DFT results

* Ge1 S1 [Pmma]: RPA@r2SCAN formation energy from the elements -0.33 eV atom⁻¹; vs measured: Ge1 S1 (orthorhombic, Pnma): formation enthalpy -69 kJ/mol
* O8 Si3 Sn1 [C2]: r2SCAN formation energy from the elements -2.61 eV atom⁻¹
* Au1 Ca1 Ga1 La1 [F-43m]: PET-OMAD-S (machine-learned potential) formation energy from the elements -0.70 eV atom⁻¹
* F5 Ga1 Sr1 [Immm]: HSE06 formation energy from the elements -3.35 eV atom⁻¹
* Cu4 Sc1 Y1 Zr6 [I4mm]: LDA (remark: doubtful: it includes the strain energy of another functional's geometry) formation energy from the elements -0.09 eV atom⁻¹
* beta-MoB2: PET-OMat-S (machine-learned potential) formation energy from the elements -0.44 eV atom⁻¹; vs measured: MoB2 (hexagonal, P6/mmm): formation enthalpy -0.332 eV/atom (298 K)
* Fe1 Ni5 [P4/mmm]: SevenNet-l3i5 (machine-learned potential) formation energy from the elements 0.00 eV atom⁻¹
* Co5 Mn3 [Pmm2]: r2SCAN (remark: doubtful: it includes the strain energy of another functional's geometry) formation energy from the elements 0.37 eV atom⁻¹
* Al4 Mg1 Rh5 [P4/mmm]: r2SCAN formation energy from the elements -1.08 eV atom⁻¹
* Ag3 Cl7 Hf1 [Cm]: r2SCAN (remark: doubtful: it includes the strain energy of another functional's geometry) formation energy from the elements -1.26 eV atom⁻¹
* As3 Ga4 In1 P2 [R3m]: SOGGA (remark: doubtful: it includes the strain energy of another functional's geometry) formation energy from the elements -0.25 eV atom⁻¹
* NbCo2Pt [P4/mmm]: PBEsol formation energy from the elements -0.40 eV atom⁻¹